Within HSE06 with r2SCAN's spin-orbit shift, the SnSe/PtTeS vdW heterojunction (remark: unreliable, as it has next to no gap) is found to have a computed bandgap of the bottom layer of 1.23 eV and a computed bandgap of the top layer of 1.51 eV.
YB₆(110) covered by CuAl₂(110), lattice match 3 was studied in r2SCAN+rVV10, where its ideal work of separation equals 2.24 J/m², its shortest interatomic distance across the interface equals 2.15 angstrom and its work function difference (film minus the substrate) equals -1.20 eV.
the a-HfO₂–ReTa interface was studied in r²SCAN (remark: a learned potential made the glass), where its metal work function after separation from the dielectric equals 4.03 eV and its W_sep (unrelaxed) equals 3.49 J/m².
Within r2SCAN+rVV10, CaIn₂P₂(0001) covered by cubic CdS(111)B, lattice match 3 is found to have an ideal work of separation of 1.46 J/m², a shortest interatomic distance across the interface of 2.46 angstrom and an interface dipole Δ of 1.79 eV.
Within r²SCAN, Ta3Nb on amorphous ZrO2 (remark: a learned potential made the glass; this method failed a lab check: effective work function on HfO₂) is found to have a WF_eff of 3.93 eV.
Within r2SCAN+rVV10, cubic TaN(100) covered by Th(100) is found to have an ideal work of separation of 2.55 J/m², a shortest interatomic distance across the interface of 2.46 angstrom and a work function difference (film minus the substrate) of 0.517 eV.
Within r2SCAN+rVV10, Fe₃Al₂Si₃(001) covered by A15 W(111) (remark: this method failed a lab check: work of separation) is found to have an ideal work of separation of 5.65 J/m².
Within r²SCAN, AlTe₃Y (Pnma) is found to have a net magnetic moment μ of 0.0 μB/atom.